Computed values

solid ZnCl₂ [Pna21], etch reaction ZnCl2(s) + THF(g) → ZnCl2(THF)(g) / r2SCAN+rVV10 / overall reaction energy per removed atom 0.75 eV
fivefold-coordinated site on GaF₃(011̄2), reaction Ga* + 3 F* + 3 Hhfac(g) → Ga vacancy + Ga(hfac)3(g) + 3 HF(g) at a top Ga atom (originally bonded to 5 F), periodic surface cell, 2.01 nm² in area / HSE06-D3(BJ)//r2SCAN+rVV10 (remark: r2SCAN+rVV10 missed its lab check on which materials etch) / overall reaction energy per removed atom 2.81 eV
fivefold-coordinated site on the α-AlF₃ (011̄2) surface, reaction Al* + 3 F* + 2 PMe3(g) → Al vacancy + AlF3(PMe3)2(g) at a top Al atom (originally bonded to 5 F), periodic surface cell, 1.92 nm² in area / HSE06-D3(BJ)//r2SCAN+rVV10 (remark: not checked against measurements) / overall reaction energy per removed atom 2.93 eV
β-ZrF₄(100) slab, reaction Zr* + 4 F* + 4 CF3COOH(g) → Zr vacancy + Zr(CF3COO)4(g) + 4 HF(g) at a top Zr atom (originally bonded to 6 F), periodic surface cell, 1.54 nm² in area / ωB97M-V//r2SCAN+rVV10 (remark: r2SCAN+rVV10 missed its lab check on which materials etch) / overall reaction energy per removed atom 4.21 eV
a-HfO₂ surface, F surface density 6.7 nm⁻², reaction Hf* + 4 F* + 4 HCl(g) → Hf vacancy + HfCl4(g) + 4 HF(g) at a top Hf atom (originally bonded to 5 F and 1 O), periodic surface cell, 1.19 nm² in area / ωB97M-V//r2SCAN+rVV10 (remark: r2SCAN+rVV10 missed its lab check on which materials etch; one patch of a glass that a learned potential made; the surface is metastable, as it has a lower form) / overall reaction energy per removed atom 5.24 eV
Ru(0001) carrying one adatom, reaction Ru* + CO(g) → Ru(CO)(g) at the added Ru atom (originally bonded to 3 Ru), periodic surface cell, 1.57 nm² in area / r2SCAN+rVV10 (remark: not checked against measurements) / overall reaction energy per removed atom 2.44 eV
fluorinated anatase TiO₂(101) at 10.3 F/nm², reaction Ti* + 4 F* + 4 CH4(g) → Ti vacancy + Ti(CH3)4(g) + 4 HF(g) at a top Ti atom (originally bonded to 4 O and 2 F), periodic surface cell, 1.16 nm² in area / RPBE//r2SCAN+rVV10 (remark: r2SCAN+rVV10 missed its lab check on which materials etch) / overall reaction energy per removed atom 10.38 eV
surface-fluorinated α-Al₂O₃(0001), 15.3 F nm⁻², reaction Al* + 3 F* + Ga(NMe2)3(g) → Al vacancy + AlF2(NMe2)(g) + GaF(NMe2)2(g) at a top Al atom (originally bonded to 3 O and 3 F), periodic surface cell, 1.37 nm² in area / rev-vdW-DF2//r2SCAN+rVV10 (remark: r2SCAN+rVV10 missed its lab check on which materials etch) / overall reaction energy per removed atom 4.16 eV
β-ZrF₄(100) slab, reaction Zr* + 4 F* + 2 Hacac(g) → Zr vacancy + ZrF2(acac)2(g) + 2 HF(g) at a top Zr atom (originally bonded to 6 F), periodic surface cell, 1.54 nm² in area / rev-vdW-DF2//r2SCAN+rVV10 (remark: r2SCAN+rVV10 missed its lab check on which materials etch) / overall reaction energy per removed atom 2.33 eV
fluorinated monoclinic HfO2(-111), with 18.3 F per nm², reaction Hf* + 4 F* + 2 Hacac(g) → Hf vacancy + HfF2(acac)2(g) + 2 HF(g) at a top Hf atom (originally bonded to already come out onto the surface, 6.3 Å from its site, and has 6 F), in a rebuilt form of the surface, 1.31 nm² cell / HSE06-D3(BJ)//r2SCAN+rVV10 (remark: r2SCAN+rVV10 missed its lab check on which materials etch; the surface has many rebuilt forms, and lower ones may exist; the surface is metastable, as it has a lower form) / overall reaction energy per removed atom 2.09 eV
F-terminated β-Ga₂O₃(010) (11.6 F/nm²), reaction Ga* + 3 F* + HCOOH(g) → Ga vacancy + GaF2(HCOO)(g) + HF(g) at a top Ga atom (originally bonded to 3 F and 2 O), periodic surface cell, 1.37 nm² in area / ωB97M-V//r2SCAN+rVV10 (remark: r2SCAN+rVV10 missed its lab check on which materials etch; the surface is metastable, as it has a lower form) / overall reaction energy per removed atom 4.46 eV
fivefold-coordinated site on ScF₃(100), reaction Sc* + 3 F* + pyridine(g) → Sc vacancy + ScF3(py)(g) (py = pyridine) at a top Sc atom (originally bonded to 5 F), periodic surface cell, 1.62 nm² in area / rev-vdW-DF2//r2SCAN+rVV10 (remark: not checked against measurements; the vacancy's form may be peculiar to r2SCAN+rVV10) / overall reaction energy per removed atom 3.51 eV
CoCl2(10-14) with one added CoCl2 unit, reaction Co* + 2 Cl* + 2 CH4(g) → Co(CH3)2(g) + 2 HCl(g) at the added Co atom (originally bonded to 4 Cl), 1.49 nm² cell / RPBE//r2SCAN+rVV10 (remark: r2SCAN+rVV10 missed its lab check on which materials etch; its electronic state is in doubt) / overall reaction energy per removed atom 4.17 eV
bulk CuCl2 [C2/m], etch reaction CuCl2(s) + TMEDA(g) → CuCl2(TMEDA)(g) (TMEDA = tetramethylethylenediamine) / RPBE//r2SCAN+rVV10 (remark: only r2SCAN+rVV10 has a lab check's verdict) / overall reaction energy per removed atom -0.42 eV
bare bixbyite In2O3(111), reaction In* + 3 HCl(g) + N2H4(g) → In vacancy holding 3 H + InCl3(N2H4)(g) at a top In atom (originally bonded to 5 O), 1.78 nm² cell / rev-vdW-DF2//r2SCAN+rVV10 (remark: not checked against measurements; the last uptake includes an O atom's return to its site) / overall reaction energy per removed atom -2.50 eV
YF3(010), reaction Y* + 3 F* + 2 Al(CH3)3(g) → Y vacancy + YF(CH3)2(g) + 2 AlF(CH3)2(g) at a top Y atom (originally bonded to 8 F), 1.66 nm² cell / RPBE//r2SCAN+rVV10 (remark: r2SCAN+rVV10 missed its lab check on which materials etch) / overall reaction energy per removed atom 4.72 eV